DFT results

Ti2CSn MAX phase [P63/mmc], Ga substituting for Sn (Ga_Sn), 1 out of 8
functional: MACE-MPA-0 (machine-learned potential)
ΔE_sub: -0.1 eV

ScAlO3 [R3c], In substituting for Al (In_Al), 1 out of 8
functional: PET-OMat-S (machine-learned potential)
ΔE_sub: 4.4 eV

Y2C2IBr, Te substituting for Br in a sheet, 1 in 4
functional: MACE-MPA-0 (machine-learned potential)
ΔE_sub: 1.6 eV

2H-SiC [P63mc], N substituting for C (N_C), +1.5% (0001) epitaxial strain, dopant fraction 1/18
functional: PW91
remark: doubtful: it includes the strain energy of another functional's geometry
ΔE_sub: 0.6 eV

MgMn2O4 [Fddd], Sn substituting for Mn (Sn_Mn), 1 out of 8
functional: PBEsol
ΔE_sub: 1.2 eV

Pb3ZrTi2O9 [Pm], Hf substituting for Ti (Hf_Ti) (5-fold site), 1 out of 4
functional: LDA
remark: doubtful: it includes the strain energy of another functional's geometry
ΔE_sub: -1.1 eV

Al2PAs [R3m], Ge substituting for Al (Ge_Al) (next to 1 As and 3 P), +4.5% biaxial strain in the (0001) plane (cubic {111}), 1 in 14 substituted
functional: MACE-MPA-0 (machine-learned potential)
ΔE_sub: 1.3 eV

Ga3AlAs4 [I222], Zn substituting for Al (Zn_Al), +0.5% (100) epitaxial strain, dopant fraction 1/4
functional: AM05
remark: doubtful: it includes the strain energy of another functional's geometry
ΔE_sub: 0.9 eV

In2AlN3 [P3m1], O substituting for N (site 6 of 6), 1 in 18
functional: PBEsol
remark: doubtful
ΔE_sub: -1.7 eV

In2GaAlN4 [P3m1], Sn substituting for Al, 1 in 4
functional: PBE+D3(BJ)
remark: doubtful: it includes the strain energy of another functional's geometry
ΔE_sub: 3.0 eV

GeSe2 [I-42d], Cl substituting for Se (Cl_Se), 1 out of 16
functional: RPBE
remark: doubtful: it includes the strain energy of another functional's geometry
ΔE_sub: 0.1 eV

B2AlAsSb2 [P3m1], Bi substituting for Sb (4-fold site), 1 in 8
functional: PBEsol
ΔE_sub: 0.8 eV